First-principles data

Calculations on BaAgScTe3 (space group Cmcm, no. 63) with r²SCAN+rVV10 yield a net spin moment of 0.00 μB/atom. Calculations on CaLaCoCuGe2N2 (space group Pmm2, no. 25) with r²SCAN yield a ΔEf of -0.71 eV/atom. Calculations on Hg2Zn3GeP2Se4 (space group P-4m2, no. 115) with r²SCAN yield a density of 6.13 g/cm³, a formation energy ΔEcp relative to the most competing phases of 40 meV atom⁻¹ and an atomisation energy per atom of 2.61 eV/atom. Calculations on ScMg2BTe (space group P4/mmm, no. 123) with HSE06 with spin-orbit coupling yield a HSE06 band gap reduction due to spin-orbit coupling of 0.00 eV. Calculations on beryllium phosphate (space group R3, no. 146) with r²SCAN yield a B0 of 116 GPa. With r²SCAN, we obtain for BaRhAl4 (space group Pmma, no. 51) a density of 4.47 g/cm³, a formation energy ΔEcp relative to the most competing phases of 14 meV atom⁻¹, an atomisation energy per atom of 4.22 eV/atom and an electronic DOS g(EF) of 0.32 per eV per atom. With RPBE, we obtain for the (010) facet of Fe8Ga (space group C2/m, no. 12) a DFT (RPBE) adsorption energy for N* of -0.97 eV. With r²SCAN, we obtain for Ni3Ge2Si (space group P21/c) a formation energy ΔEcp relative to the most competing phases of 21 meV atom⁻¹ and an atomisation energy per atom of 4.73 eV/atom.